Calculated properties

α-Tl<sub>2</sub>TeO<sub>3</sub> by r2SCAN+rVV10 → electron occupation of the 5p subshell per tellurium atom 2.0, occupied Te 5p band centre relative to the VBM -4.40 eV, electron occupation of the 2p subshell per oxygen atom 4.9, occupied O 2p band centre relative to the VBM -2.85 eV
YMg<sub>7</sub>Zn<sub>5</sub> (space group #44) by r²SCAN → electron occupation of the 4d subshell per yttrium atom 3.0, Y 4d-band center vs. E<sub>F</sub> (occupied states) -1.50 eV, electron occupation of the 3d subshell per zinc atom 10, Zn 3d-band center vs. E<sub>F</sub> (occupied states) -7.64 eV
C8H6ClNO3 (space group P43) by r2SCAN+rVV10 → electron occupation of the 2p subshell per carbon atom 2.5, occupied C 2p band centre relative to the VBM -4.89 eV, electron occupation of the 1s subshell per hydrogen atom 0.6, occupied H 1s band centre relative to the VBM -5.46 eV, electron occupation of the 2p subshell per oxygen atom 4.6, occupied O 2p band centre relative to the VBM -3.73 eV
CaIn<sub>2</sub>Sb (space group #123) by r2SCAN+rVV10 → electron occupation of the 5p subshell per antimony atom 3.7, Sb 5p-band center vs. E<sub>F</sub> (occupied states) -2.71 eV
MgPd4Ga2Al (space group R-3m) by r²SCAN → electron occupation of the 4d subshell per palladium atom 9.4, Pd 4d-band center vs. E<sub>F</sub> (occupied states) -3.73 eV, electron occupation of the 4s subshell per gallium atom 1.1, Ga 4s-band center vs. E<sub>F</sub> (occupied states) -7.49 eV, electron occupation of the 4p subshell per gallium atom 2.4, Ga 4p-band center vs. E<sub>F</sub> (occupied states) -3.80 eV
NiAsO<sub>4</sub>·H<sub>2</sub>O (space group #15) by r2SCAN+U → electron occupation of the 4p subshell per arsenic atom 1.2, occupied As 4p band centre relative to the VBM -4.74 eV, electron occupation of the 2p subshell per oxygen atom 5.0, occupied O 2p band centre relative to the VBM -2.93 eV
Sn<sub>2</sub>Se<sub>3</sub>S (space group #31) by r2SCAN+rVV10 → electron occupation of the 5s subshell per tin atom 1.2, occupied Sn 5s band centre relative to the VBM -7.46 eV, electron occupation of the 5p subshell per tin atom 2.1, electron occupation of the 4p subshell per selenium atom 4.4, occupied Se 4p band centre relative to the VBM -1.93 eV, electron occupation of the 3p subshell per sulfur atom 4.6
In<sub>7</sub>Ga (space group #225) by r²SCAN → electron occupation of the 5s subshell per indium atom 1.3, In 5s-band center vs. E<sub>F</sub> (occupied states) -4.53 eV, electron occupation of the 5p subshell per indium atom 1.7, In 5p-band center vs. E<sub>F</sub> (occupied states) -3.79 eV, electron occupation of the 4s subshell per gallium atom 1.5, Ga 4s-band center vs. E<sub>F</sub> (occupied states) -4.91 eV
SrFeZnP (space group #129) by r2SCAN+rVV10 → electron occupation of the 3d subshell per iron atom 6.9, Fe 3d-band center vs. E<sub>F</sub> (occupied states) -2.83 eV, electron occupation of the 3d subshell per zinc atom 10, Zn 3d-band center vs. E<sub>F</sub> (occupied states) -7.39 eV, electron occupation of the 3p subshell per phosphorus atom 4.3, P 3p-band center vs. E<sub>F</sub> (occupied states) -4.07 eV
Mn<sub>2</sub>RhPd<sub>9</sub> (space group #123) by r²SCAN → electron occupation of the 3d subshell per manganese atom 5.4, Mn 3d-band center vs. E<sub>F</sub> (occupied states) -2.84 eV, electron occupation of the 4d subshell per rhodium atom 8.2, Rh 4d-band center vs. E<sub>F</sub> (occupied states) -2.39 eV, electron occupation of the 4d subshell per palladium atom 9.3, Pd 4d-band center vs. E<sub>F</sub> (occupied states) -2.74 eV
La<sub>3</sub>Zn<sub>4</sub>Sn<sub>4</sub> (space group #71) by r²SCAN → electron occupation of the 5d subshell per lanthanum atom 2.4, La 5d-band center vs. E<sub>F</sub> (occupied states) -2.05 eV, electron occupation of the 4f subshell per lanthanum atom 0.1, La 4f-band center vs. E<sub>F</sub> (occupied states) -1.63 eV, electron occupation of the 3d subshell per zinc atom 9.9, Zn 3d-band center vs. E<sub>F</sub> (occupied states) -7.86 eV
Sc6RhTe2 (space group P-62m) by r²SCAN → electron occupation of the 3d subshell per scandium atom 1.9, Sc 3d-band center vs. E<sub>F</sub> (occupied states) -1.58 eV, electron occupation of the 4d subshell per rhodium atom 8.4, Rh 4d-band center vs. E<sub>F</sub> (occupied states) -3.01 eV, electron occupation of the 5s subshell per tellurium atom 1.7, Te 5s-band center vs. E<sub>F</sub> (occupied states) -12.79 eV
Mg<sub>6</sub>In<sub>2</sub>Ga (space group #12) by r²SCAN → electron occupation of the 5s subshell per indium atom 1.7, In 5s-band center vs. E<sub>F</sub> (occupied states) -5.53 eV, electron occupation of the 5p subshell per indium atom 3.2, In 5p-band center vs. E<sub>F</sub> (occupied states) -2.72 eV, electron occupation of the 4s subshell per gallium atom 1.7, Ga 4s-band center vs. E<sub>F</sub> (occupied states) -5.87 eV
half-Heusler TiRhSb by r²SCAN → electron occupation of the 5p subshell per antimony atom 3.7, occupied Sb 5p band centre relative to the VBM -3.44 eV
C<sub>22</sub>H<sub>13</sub>ClN<sub>2</sub> (space group #2) by r2SCAN+rVV10 → electron occupation of the 3p subshell per chlorine atom 5.1, occupied Cl 3p band centre relative to the VBM -3.47 eV
C<sub>17</sub>H<sub>12</sub>FNO<sub>3</sub> (space group #4) by r2SCAN+rVV10 → electron occupation of the 2p subshell per nitrogen atom 3.6, occupied N 2p band centre relative to the VBM -3.29 eV, electron occupation of the 2p subshell per fluorine atom 5.3, occupied F 2p band centre relative to the VBM -6.14 eV
ScFe<sub>4</sub>B<sub>2</sub> (space group #65) by r²SCAN → electron occupation of the 3d subshell per scandium atom 1.9, Sc 3d-band center vs. E<sub>F</sub> (occupied states) -2.72 eV, electron occupation of the 3d subshell per iron atom 6.7, Fe 3d-band center vs. E<sub>F</sub> (occupied states) -2.58 eV, electron occupation of the 2p subshell per boron atom 2.7, B 2p-band center vs. E<sub>F</sub> (occupied states) -3.63 eV
La<sub>2</sub>PdGa<sub>2</sub> (space group #12) by r²SCAN → electron occupation of the 5d subshell per lanthanum atom 2.2, La 5d-band center vs. E<sub>F</sub> (occupied states) -2.08 eV, electron occupation of the 4f subshell per lanthanum atom 0.2, La 4f-band center vs. E<sub>F</sub> (occupied states) -1.66 eV, electron occupation of the 4d subshell per palladium atom 9.2, Pd 4d-band center vs. E<sub>F</sub> (occupied states) -3.56 eV
BiMgCoO<sub>5</sub> (space group #14) by r2SCAN+U → electron occupation of the 6s subshell per bismuth atom 1.0, occupied Bi 6s band centre relative to the VBM -9.11 eV, electron occupation of the 6p subshell per bismuth atom 1.1, occupied Bi 6p band centre relative to the VBM -4.18 eV, electron occupation of the 3d subshell per cobalt atom 6.8, occupied Co 3d band centre relative to the VBM -4.39 eV
robinsonite (Pb<sub>4</sub>Sb<sub>6</sub>S<sub>13</sub>) by r2SCAN+rVV10 → electron occupation of the 3p subshell per sulfur atom 4.6, occupied S 3p band centre relative to the VBM -2.55 eV
AcBN2 (space group P-1) by r²SCAN → electron occupation of the 2p subshell per nitrogen atom 4.0, occupied N 2p band centre relative to the VBM -2.49 eV
Na2CaUTe4 (space group P2/m) by r2SCAN+rVV10 → electron occupation of the 6d subshell per uranium atom 2.4, electron occupation of the 5f subshell per uranium atom 2.9, U 5f-band center vs. E<sub>F</sub> (occupied states) -1.13 eV, electron occupation of the 5s subshell per tellurium atom 1.7, Te 5s-band center vs. E<sub>F</sub> (occupied states) -10.72 eV, electron occupation of the 5p subshell per tellurium atom 4.8
CrV2Se4S2 (space group P3m1) by r2SCAN+rVV10 → electron occupation of the 3d subshell per chromium atom 4.8, Cr 3d-band center vs. E<sub>F</sub> (occupied states) -2.72 eV, electron occupation of the 3d subshell per vanadium atom 3.8, V 3d-band center vs. E<sub>F</sub> (occupied states) -2.11 eV, electron occupation of the 4p subshell per selenium atom 4.3, Se 4p-band center vs. E<sub>F</sub> (occupied states) -2.96 eV
GdOsB<sub>4</sub> (space group #55) by r²SCAN → electron occupation of the 2p subshell per boron atom 2.4, B 2p-band center vs. E<sub>F</sub> (occupied states) -5.04 eV
MnNiIrAl (space group #216) by r²SCAN → electron occupation of the 3d subshell per manganese atom 5.6, Mn 3d-band center vs. E<sub>F</sub> (occupied states) -3.02 eV, electron occupation of the 3d subshell per nickel atom 8.8, Ni 3d-band center vs. E<sub>F</sub> (occupied states) -2.85 eV, electron occupation of the 5d subshell per iridium atom 8.2, Ir 5d-band center vs. E<sub>F</sub> (occupied states) -3.54 eV
NbMoMn<sub>4</sub> (space group #216) by r²SCAN → electron occupation of the 4d subshell per niobium atom 4.4, Nb 4d-band center vs. E<sub>F</sub> (occupied states) -2.04 eV, electron occupation of the 4d subshell per molybdenum atom 5.5, Mo 4d-band center vs. E<sub>F</sub> (occupied states) -1.90 eV, electron occupation of the 3d subshell per manganese atom 5.7, Mn 3d-band center vs. E<sub>F</sub> (occupied states) -2.92 eV
K<sub>3</sub>Ag<sub>2</sub>PuBr<sub>9</sub> (space group #12) by r2SCAN+U → electron occupation of the 3p subshell per potassium atom 6.0, K 3p-band center vs. E<sub>F</sub> (occupied states) -13.26 eV, electron occupation of the 4d subshell per silver atom 9.8, Ag 4d-band center vs. E<sub>F</sub> (occupied states) -2.79 eV, electron occupation of the 6d subshell per plutonium atom 2.1, electron occupation of the 5f subshell per plutonium atom 5.0
Sr<sub>2</sub>AuSi<sub>2</sub> (space group #12) by r²SCAN → electron occupation of the 5d subshell per gold atom 9.7, Au 5d-band center vs. E<sub>F</sub> (occupied states) -5.01 eV, electron occupation of the 3p subshell per silicon atom 3.6, Si 3p-band center vs. E<sub>F</sub> (occupied states) -2.22 eV
SiC<sub>3</sub>H<sub>9</sub>Cl (space group #11) by r2SCAN+rVV10 → electron occupation of the 3p subshell per silicon atom 1.9, electron occupation of the 2p subshell per carbon atom 3.7, occupied C 2p band centre relative to the VBM -2.63 eV, electron occupation of the 1s subshell per hydrogen atom 0.8, occupied H 1s band centre relative to the VBM -4.98 eV, electron occupation of the 3p subshell per chlorine atom 5.5
Hf<sub>3</sub>Au<sub>4</sub>Sn<sub>4</sub> (space group #121) by r²SCAN → electron occupation of the 5p subshell per tin atom 3.1, occupied Sn 5p band centre relative to the VBM -2.84 eV
Ce<sub>2</sub>AcCuN<sub>4</sub> (space group #63) by r²SCAN → electron occupation of the 5d subshell per cerium atom 1.8, occupied Ce 5d band centre relative to the VBM -2.31 eV, electron occupation of the 4f subshell per cerium atom 1.0, occupied Ce 4f band centre relative to the VBM -0.91 eV, electron occupation of the 3d subshell per copper atom 9.5, occupied Cu 3d band centre relative to the VBM -2.17 eV
Ir<sub>2</sub>ZrIn (space group #139) by r²SCAN → electron occupation of the 5p subshell per indium atom 2.3, In 5p-band center vs. E<sub>F</sub> (occupied states) -3.93 eV